Relaxed structures from a DFT study of Se on P's site at the P core of the 90° Shockley partial in InP (F-43m)

They can include metastable forms and reference structures, such as a clean host or a free molecule. Learned potentials proposed many of the starting structures, and made any amorphous part.

The defect in the dipole's cell (In288P287Se, charge +1), relaxed in r2SCAN:
576
Lattice="20.4103 -20.5032 0.021 22.9027 20.5032 -0.0398 0 0 16.707" pbc="T T T"
P 11.42 -10.661 0.024
P 21.135 -7.264 0.002
P 28.301 -7.267 0
In 8.952 -6.36 0.017
In 23.543 -6.405 -0.001
In 30.701 -6.44 0.022
P 30.784 -3.868 0.011
P 37.695 -3.931 0.001
P 8.852 -3.808 0.015
P 23.689 -3.841 -0.005
In 3.965 -2.977 0.006
In 18.925 -2.987 -0.003
P 19.358 -0.452 -0.009
In 1.109 0.427 0.003
In 8.183 0.407 0.034
P 36.89 2.934 0.004
P 22.066 2.988 -0.012
In 17.373 3.901 -0.006
In 24.473 3.87 -0.002
P 17.44 6.444 0.003
P 24.599 6.422 -0.007
P 31.891 6.371 0.049
In 19.828 7.284 -0.004
In 27.012 7.28 0.01
In 34.321 7.264 -0.002
P 12.647 9.79 -0.016
P 19.841 9.834 0.003
P 27.054 9.834 -0.006
In 15.04 10.624 0.031
In 22.234 10.696 -0.009
In 29.474 10.694 0.012
P 22.184 13.252 -0.015
P 29.441 13.252 -0.014
In 17.392 14.023 -0.004
In 24.588 14.107 -0.021
In 19.642 17.491 -0.031
P 3.532 -0.441 0.066
In 31.875 3.801 0.132
P 15.006 13.174 0.087
In 14.541 0.594 0.194
In 33.187 -3.093 0.289
P 33.934 -0.618 0.905
In 12.051 0.597 1.462
P 36.006 -0.629 1.744
P 12.753 -3.716 1.928
In 12.674 -6.292 2.03
P 30.054 -0.502 2.006
In 25.376 0.444 1.997
In 40.851 0.448 2.041
P 11.423 3.04 2.012
In 6.755 3.895 2.03
In 13.784 3.942 2.045
In 9.064 7.278 2.028
In 23.227 17.511 2.05
P 22.841 20.056 2.047
P 17.628 -17.507 2.093
In 20.041 -16.648 2.096
P 19.914 -14.094 2.093
P 27.081 -14.061 2.065
In 15.038 -13.261 2.099
In 22.322 -13.242 2.091
P 15.038 -10.684 2.094
P 22.285 -10.685 2.087
P 29.447 -10.681 2.075
In 31.857 -9.904 2.086
In 10.219 -9.754 2.118
In 17.467 -9.822 2.095
In 24.684 -9.825 2.087
P 31.845 -7.363 2.091
P 17.516 -7.256 2.099
P 24.719 -7.268 2.085
P 10.232 -7.172 2.103
In 19.943 -6.406 2.092
In 27.118 -6.43 2.084
P 27.226 -3.868 2.076
P 5.223 -3.813 2.106
P 20.096 -3.844 2.096
In 36.517 -3.144 2.103
In 22.518 -2.972 2.08
In 29.62 -3.047 2.094
In 7.646 -2.911 2.141
In 15.278 -2.926 2.058
P 15.903 -0.439 2.115
P 22.942 -0.429 2.057
In 4.783 0.431 2.131
In 18.273 0.426 2.106
P 4.391 2.976 2.07
P 18.504 2.983 2.081
P 25.708 2.991 2.062
In 35.553 3.727 2.084
In 28.156 3.831 2.087
In 20.893 3.856 2.083
P 35.513 6.322 2.071
P 21.004 6.412 2.084
P 28.245 6.395 2.082
P 13.839 6.476 2.08
In 16.242 7.263 2.092
In 23.401 7.284 2.086
In 30.677 7.252 2.14
P 16.244 9.809 2.114
P 23.437 9.841 2.082
P 30.708 9.828 2.098
In 18.634 10.662 2.093
In 25.845 10.703 2.084
P 18.586 13.214 2.094
P 25.813 13.262 2.072
In 20.971 14.086 2.076
In 28.228 14.132 2.078
P 20.839 16.641 2.059
In 34.225 -6.545 2.222
P 7.236 -0.375 2.252
P 33.038 2.885 2.256
P 34.168 -4.003 2.41
In 32.355 0.416 2.653
P 12.317 -0.417 3.853
In 28.826 0.424 4.034
In 37.089 0.427 3.994
In 11.644 -2.881 4.087
P 26.445 -0.444 4.128
P 39.564 -0.438 4.057
P 14.92 2.974 4.118
P 7.874 3.105 4.141
In 39.294 3.841 4.132
In 10.264 3.939 4.111
P 10.255 6.481 4.118
P 24.438 16.649 4.142
In 19.64 17.525 4.134
P 21.229 -17.52 4.182
In 23.631 -16.661 4.183
P 16.279 -14.104 4.181
P 23.506 -14.107 4.179
In 25.902 -13.254 4.171
In 18.702 -13.246 4.179
P 11.423 -10.675 4.195
P 18.677 -10.687 4.177
P 25.853 -10.701 4.173
In 28.25 -9.877 4.168
In 13.838 -9.762 4.172
In 21.091 -9.833 4.176
P 21.138 -7.274 4.174
P 28.248 -7.334 4.173
P 13.861 -7.18 4.151
In 30.66 -6.6 4.185
In 16.312 -6.363 4.182
In 23.542 -6.408 4.17
In 9.032 -6.231 4.194
P 30.643 -4.073 4.164
P 37.704 -3.904 4.205
P 16.43 -3.8 4.189
P 23.683 -3.849 4.165
P 9.066 -3.628 4.199
In 3.939 -2.988 4.185
In 18.895 -2.965 4.177
In 26.086 -2.993 4.16
P 3.538 -0.447 4.175
P 19.358 -0.434 4.233
In 1.135 0.433 4.151
In 14.712 0.402 4.192
In 21.784 0.436 4.175
P 29.363 2.943 4.182
P 22.085 2.987 4.163
P 36.851 2.971 4.152
In 17.306 3.832 4.16
In 24.498 3.86 4.153
P 17.407 6.39 4.178
P 24.616 6.42 4.164
P 31.883 6.355 4.245
In 34.315 7.245 4.165
In 12.651 7.287 4.167
In 19.799 7.251 4.171
In 27.031 7.287 4.167
P 12.64 9.827 4.173
P 19.828 9.806 4.176
P 27.082 9.853 4.165
In 15.049 10.612 4.21
In 22.221 10.679 4.17
In 29.502 10.742 4.176
P 22.175 13.235 4.164
P 29.51 13.319 4.159
In 17.394 14.042 4.188
In 24.576 14.095 4.158
In 31.855 3.779 4.337
P 15.026 13.153 4.264
In 8.359 0.588 4.38
In 32.928 -3.129 4.488
P 32.253 -0.636 5.129
In 10.844 0.589 5.652
P 30.172 -0.637 5.943
P 36.122 -0.502 6.138
In 40.822 0.432 6.147
In 29.581 -3.135 6.235
In 25.35 0.457 6.238
P 11.43 3.038 6.174
In 20.881 3.842 6.244
In 13.819 3.857 6.221
In 28.123 3.859 6.229
P 13.833 6.414 6.237
In 9.065 7.273 6.22
In 23.398 7.27 6.248
P 25.803 13.244 6.244
In 20.972 14.094 6.248
In 28.217 14.109 6.241
P 20.834 16.653 6.226
In 23.223 17.523 6.227
P 22.849 20.072 6.194
P 17.603 -17.519 6.262
In 20.023 -16.661 6.267
P 19.903 -14.104 6.27
P 27.081 -14.067 6.273
In 22.313 -13.253 6.268
In 15.079 -13.218 6.268
P 15.054 -10.653 6.256
P 22.276 -10.694 6.267
P 29.449 -10.682 6.259
In 31.852 -9.882 6.287
In 10.221 -9.759 6.28
In 17.482 -9.812 6.264
In 24.675 -9.834 6.258
P 17.529 -7.254 6.256
P 24.704 -7.278 6.262
P 31.845 -7.339 6.297
P 10.232 -7.176 6.279
In 27.106 -6.458 6.263
In 19.952 -6.405 6.26
In 12.673 -6.295 6.263
P 27.189 -3.902 6.258
P 5.202 -3.843 6.263
P 20.102 -3.849 6.253
P 12.741 -3.713 6.269
In 36.509 -3.052 6.276
In 22.523 -2.98 6.254
In 7.614 -2.918 6.264
In 15.246 -2.91 6.299
P 6.991 -0.432 6.314
P 22.949 -0.44 6.259
In 4.623 0.425 6.297
In 18.113 0.432 6.305
P 4.382 2.982 6.258
P 18.479 2.977 6.253
P 25.689 3.002 6.252
In 35.643 3.849 6.279
In 6.756 3.886 6.257
P 20.998 6.401 6.257
P 28.235 6.416 6.262
P 35.561 6.407 6.254
In 16.227 7.245 6.268
In 30.664 7.277 6.302
P 16.241 9.794 6.296
P 23.434 9.828 6.255
P 30.703 9.845 6.271
In 18.632 10.647 6.264
In 25.842 10.687 6.251
P 18.593 13.199 6.266
In 34.236 -6.534 6.367
P 15.655 -0.374 6.415
P 33.22 2.941 6.435
P 34.192 -3.987 6.484
In 33.847 0.463 6.823
P 10.573 -0.435 8.028
In 29.115 0.422 8.173
In 37.364 0.4 8.17
In 25.894 -13.204 8.346
P 25.871 -10.654 8.348
In 28.276 -9.825 8.345
P 13.894 -7.227 8.327
In 16.335 -6.394 8.349
P 16.481 -3.841 8.344
P 23.689 -3.842 8.346
In 18.924 -2.987 8.347
In 26.094 -2.974 8.338
In 11.27 -2.9 8.259
P 19.356 -0.453 8.341
P 39.747 -0.455 8.281
P 26.637 -0.441 8.251
In 21.754 0.439 8.321
P 36.885 2.935 8.341
P 7.932 2.982 8.322
P 22.061 2.988 8.339
P 29.404 2.966 8.294
P 14.999 3.106 8.334
In 10.292 3.893 8.274
In 17.372 3.901 8.346
In 24.467 3.87 8.322
In 39.302 3.856 8.324
P 10.253 6.441 8.3
P 24.597 6.422 8.346
In 12.654 7.247 8.325
In 19.827 7.284 8.346
In 27.012 7.278 8.343
In 34.319 7.263 8.344
P 12.647 9.79 8.338
P 27.054 9.832 8.348
In 22.234 10.696 8.342
P 22.184 13.252 8.338
P 29.441 13.251 8.339
In 17.392 14.023 8.349
In 24.587 14.107 8.332
P 24.456 16.661 8.315
In 19.641 17.492 8.322
P 21.218 -17.522 8.357
In 23.616 -16.659 8.361
P 16.283 -14.09 8.361
P 23.51 -14.1 8.356
In 18.706 -13.236 8.36
P 11.42 -10.662 8.375
P 18.675 -10.676 8.357
In 13.848 -9.794 8.352
In 21.091 -9.825 8.355
P 21.135 -7.264 8.354
P 28.302 -7.268 8.353
In 8.952 -6.361 8.369
In 23.543 -6.405 8.352
In 30.702 -6.442 8.374
P 30.786 -3.87 8.355
P 37.694 -3.93 8.353
P 8.852 -3.809 8.368
In 3.965 -2.977 8.36
P 3.532 -0.441 8.419
In 1.109 0.427 8.356
In 8.183 0.407 8.387
P 17.439 6.444 8.356
P 31.891 6.369 8.387
P 19.841 9.834 8.356
In 15.04 10.623 8.384
In 29.474 10.692 8.359
P 15.006 13.173 8.44
In 14.54 0.594 8.547
In 31.877 3.8 8.462
In 33.188 -3.092 8.64
P 33.934 -0.615 9.258
In 12.051 0.597 9.816
P 36.006 -0.628 10.098
P 12.752 -3.716 10.281
P 30.067 -0.506 10.338
In 25.364 0.429 10.318
In 28.076 3.864 10.292
P 17.626 -17.507 10.443
In 20.04 -16.648 10.448
P 19.914 -14.095 10.446
P 27.081 -14.061 10.419
In 22.322 -13.242 10.444
P 15.038 -10.683 10.447
P 22.285 -10.685 10.44
P 29.447 -10.681 10.429
In 31.857 -9.904 10.44
In 17.468 -9.822 10.448
In 24.684 -9.826 10.44
P 31.844 -7.362 10.445
P 24.718 -7.269 10.438
In 19.941 -6.407 10.444
In 27.117 -6.431 10.437
In 12.674 -6.292 10.382
P 27.224 -3.867 10.427
P 20.092 -3.845 10.448
In 29.624 -3.064 10.438
In 22.513 -2.975 10.428
In 15.278 -2.926 10.411
P 22.931 -0.431 10.405
In 40.851 0.448 10.392
P 4.391 2.977 10.423
P 11.423 3.04 10.366
P 18.503 2.982 10.434
P 25.676 2.982 10.413
In 35.578 3.731 10.428
In 6.755 3.895 10.384
In 13.784 3.942 10.399
In 20.891 3.856 10.434
P 35.514 6.325 10.422
P 21.001 6.412 10.437
P 28.245 6.403 10.438
P 13.839 6.476 10.433
In 9.064 7.279 10.381
In 16.242 7.263 10.445
In 23.395 7.287 10.432
P 23.435 9.842 10.435
In 18.633 10.662 10.446
In 25.844 10.703 10.434
P 18.586 13.214 10.447
P 25.812 13.261 10.425
In 20.971 14.086 10.429
In 28.228 14.131 10.43
P 20.839 16.641 10.411
In 23.226 17.511 10.403
P 22.842 20.056 10.4
In 15.042 -13.259 10.451
In 10.219 -9.754 10.467
P 17.515 -7.256 10.452
P 10.232 -7.172 10.456
P 5.223 -3.814 10.46
In 36.518 -3.143 10.456
In 7.646 -2.912 10.494
P 15.903 -0.44 10.469
In 4.783 0.431 10.484
In 18.273 0.426 10.458
In 30.685 7.252 10.469
P 16.244 9.808 10.468
P 30.707 9.826 10.45
In 34.226 -6.546 10.575
P 7.236 -0.375 10.605
P 33.052 2.875 10.592
P 34.169 -4.005 10.76
In 32.365 0.409 11.017
P 12.318 -0.417 12.207
In 37.094 0.425 12.344
In 11.644 -2.881 12.441
P 39.568 -0.439 12.41
In 28.789 0.246 12.373
P 21.229 -17.519 12.534
In 23.63 -16.661 12.536
P 16.28 -14.103 12.534
P 23.506 -14.107 12.532
In 25.902 -13.253 12.525
In 18.703 -13.246 12.532
P 11.427 -10.662 12.549
P 18.677 -10.687 12.531
P 25.853 -10.7 12.527
In 28.25 -9.877 12.522
In 13.845 -9.756 12.526
In 21.091 -9.835 12.529
P 21.134 -7.276 12.527
P 28.248 -7.332 12.527
P 13.862 -7.176 12.505
In 30.66 -6.6 12.54
In 16.313 -6.361 12.536
In 23.538 -6.414 12.524
In 9.032 -6.231 12.548
P 30.642 -4.07 12.52
P 23.67 -3.856 12.518
P 16.43 -3.799 12.542
In 3.939 -2.988 12.538
In 18.895 -2.965 12.53
In 26.072 -3.016 12.514
P 26.385 -0.454 12.479
P 3.538 -0.447 12.528
In 1.136 0.434 12.504
In 14.713 0.401 12.546
In 21.783 0.435 12.528
Se 29.373 2.937 12.531
P 14.921 2.973 12.472
P 22.081 2.987 12.517
P 36.858 2.97 12.505
P 7.874 3.105 12.494
In 17.307 3.831 12.515
In 39.301 3.842 12.485
In 10.264 3.939 12.464
In 24.484 3.872 12.508
P 17.406 6.39 12.532
P 24.607 6.426 12.517
P 10.255 6.481 12.472
In 12.651 7.287 12.521
In 19.798 7.251 12.525
In 27.017 7.291 12.517
In 34.341 7.266 12.518
P 12.64 9.828 12.527
P 19.827 9.806 12.53
P 27.081 9.853 12.518
In 22.219 10.68 12.524
In 29.502 10.74 12.529
P 22.175 13.235 12.517
P 29.51 13.317 12.513
In 17.395 14.041 12.541
In 24.576 14.095 12.511
P 24.438 16.649 12.495
In 19.641 17.524 12.487
P 37.706 -3.905 12.557
P 9.066 -3.628 12.552
P 19.358 -0.433 12.586
P 31.89 6.397 12.601
In 15.049 10.612 12.564
P 15.027 13.153 12.617
In 8.359 0.588 12.734
In 32.065 3.86 12.703
In 32.933 -3.137 12.839
P 32.255 -0.637 13.484
In 10.844 0.589 14.005
P 30.182 -0.629 14.314
P 36.132 -0.504 14.49
In 40.823 0.432 14.502
P 11.43 3.038 14.528
P 22.851 20.072 14.547
P 17.604 -17.518 14.617
In 20.024 -16.661 14.621
P 19.904 -14.104 14.624
P 27.081 -14.067 14.627
In 22.314 -13.252 14.622
In 15.084 -13.215 14.624
P 15.056 -10.651 14.611
P 22.277 -10.693 14.62
P 29.449 -10.681 14.613
In 31.852 -9.881 14.641
In 10.222 -9.756 14.639
In 17.484 -9.812 14.618
In 24.676 -9.834 14.612
P 17.529 -7.253 14.61
P 24.704 -7.278 14.616
P 10.232 -7.174 14.633
In 27.106 -6.458 14.618
In 19.952 -6.406 14.615
In 12.674 -6.294 14.618
P 27.189 -3.898 14.614
P 5.202 -3.843 14.616
P 20.1 -3.849 14.608
P 12.741 -3.712 14.623
In 29.584 -3.139 14.597
In 36.512 -3.055 14.63
In 22.52 -2.983 14.612
In 7.614 -2.918 14.618
P 22.942 -0.44 14.616
In 25.342 0.449 14.621
P 4.381 2.982 14.611
P 18.481 2.977 14.607
P 25.671 2.998 14.604
In 20.881 3.843 14.602
In 6.756 3.886 14.61
In 13.819 3.857 14.575
In 35.677 3.853 14.644
P 13.833 6.414 14.591
P 20.996 6.402 14.611
P 28.236 6.435 14.612
P 35.565 6.41 14.611
In 16.226 7.245 14.623
In 9.065 7.274 14.573
In 23.393 7.274 14.609
P 16.241 9.794 14.65
P 23.432 9.83 14.609
P 30.703 9.849 14.626
In 18.632 10.647 14.619
In 25.841 10.687 14.606
P 18.593 13.199 14.619
P 25.803 13.244 14.597
In 20.972 14.094 14.602
In 28.217 14.109 14.595
P 20.835 16.652 14.579
In 23.224 17.523 14.581
P 31.845 -7.338 14.652
In 34.237 -6.534 14.721
In 15.247 -2.91 14.653
P 6.991 -0.433 14.668
In 4.623 0.425 14.651
In 18.115 0.432 14.66
In 28.06 3.905 14.722
In 30.673 7.283 14.682
P 34.193 -3.986 14.839
P 15.657 -0.374 14.769
P 33.249 2.942 14.822
In 33.857 0.448 15.179
P 10.573 -0.434 16.381
In 37.367 0.4 16.527
In 11.27 -2.9 16.614
P 39.75 -0.455 16.635
P 26.636 -0.44 16.62
In 29.108 0.428 16.56
In 10.291 3.893 16.627
P 21.218 -17.522 16.712
In 23.616 -16.659 16.715
P 16.284 -14.09 16.717
P 23.511 -14.1 16.71
In 18.707 -13.236 16.715
In 25.894 -13.204 16.699
P 18.676 -10.676 16.711
P 25.872 -10.654 16.702
In 13.849 -9.793 16.707
In 21.091 -9.825 16.709
In 28.276 -9.825 16.698
P 13.895 -7.226 16.682
In 16.335 -6.393 16.704
P 16.482 -3.84 16.698
In 26.094 -2.975 16.698
In 21.757 0.439 16.685
P 7.931 2.982 16.676
P 29.403 2.968 16.68
P 14.999 3.107 16.687
In 39.306 3.856 16.682
P 10.253 6.441 16.654
In 12.654 7.247 16.678
P 24.456 16.662 16.668
